Computed values

When an antipolar Pbca Hf0.5Zr0.5O2 (100) slab in vacuum (6 cation layers) (indexing cell: 10.0 × 5.2 × 5.1 Å, cation order: alternating Hf/Zr planes, NH3 coverage: 2 per 27 Å² cell on each face) is calculated with r2SCAN+rVV10 (remark: not checked against measurements), the spacing between cation layers 1 and 2 (counted from the surface, mean of both faces) is 2.281 Å, the spacing between cation layers 2 and 3 (counted from the surface, mean of both faces) is 2.700 Å and the spacing between cation layers 3 and 4 (counted from the surface, mean of both faces) is 2.310 Å. We ran r2SCAN+rVV10 on a substrate-free ZrO2 film 6 cation layers thick, cut parallel to the (110) plane of the non-polar Pbcn crystal (hkl relative to a 5.0 Å × 5.6 Å × 5.2 Å cell, unpassivated, symmetry enforced) (remark: not checked against measurements; the Pbcn crystal isn't quite a minimum; keeps its phase only while its symmetry is held) and found that its spacing between cation layers 1 and 2 (counted from the surface, mean of both faces) is 3.745 Å, its spacing between cation layers 2 and 3 (counted from the surface, mean of both faces) is 3.739 Å and its spacing between cation layers 3 and 4 (counted from the surface, mean of both faces) is 3.750 Å. We ran r2SCAN+rVV10 on an isolated (10-11)-oriented La2O3 film with 6 cation layers, taken from the hexagonal P-3m1 structure (Miller indices referred to a 3.9 × 3.9 × 6.1 Å cell, 2×1 surface cell, 3 H2O adsorbed per 55 Å² cell on each surface) (remark: not checked against measurements) and found that its spacing between cation layers 1 and 2 (counted from the surface, mean of both faces) is 3.080 Å, its spacing between cation layers 2 and 3 (counted from the surface, mean of both faces) is 2.910 Å and its spacing between cation layers 3 and 4 (counted from the surface, mean of both faces) is 3.001 Å.